formula & case & functional & remark & result \\
\hline
α-cristobalite SiO2(101) with 4.9 single silanols per nm² & etch step (*O)3SiCl + H2O(g) → (*O)3Si(OH) + HCl(g) (H2O replacing Cl), 1.63 nm² cell & HSE06-D3(BJ)//r²SCAN+rVV10 & r2SCAN+rVV10 missed its lab check on barriers; a higher saddle may lie on the way & forward barrier from the adsorbed state 1.13 eV; transition-state energy minus the sum of the isolated reactant energies 0.40 eV; transition-state energy relative to the adsorbed products 0.96 eV \\
amorphous InGaZnO4 of low density (5.24 g/cm³) & O atom (bonded to 2 In and 1 Zn; 2.42 Å from the defect) at an O vacancy (charge +2; the missing O was bonded to 1 In, 1 Ga and 1 Zn; nearest metals In at 2.2 Å, Zn at 2.2 Å, Ga at 2.8 Å, Zn at 3.1 Å and In at 3.5 Å) & LAK on r²SCAN geometries & such values missed their lab check; a learned potential made the glass; includes a lasting rearrangement of the glass & oxygen-17 quadrupolar coupling C_Q -4.82 MHz \\
pyridine adsorbed on a free monolayer of WS2 & coverage 0.72 per nm², intact & r²SCAN+rVV10 & - & net atoms-in-molecules (Bader) charge on the adsorbate 0.02 e; vacuum level shift upon adsorption -0.13 eV \\
amorphous oxide with a metal composition of In:Ga:Zn = 1:3:2 & O atom (bonded to 3 Ga; 2.56 Å from the defect) at interstitial H (charge -1; as H on metal; nearest metals Ga at 1.5 Å, Zn at 2.6 Å, Ga at 3.0 Å, Ga at 3.0 Å and Ga at 3.1 Å) & HSE06 on r²SCAN geometries & such values missed their lab check; a learned potential made the glass; usually not the lowest form at this charge & oxygen-17 quadrupolar coupling C_Q 5.16 MHz \\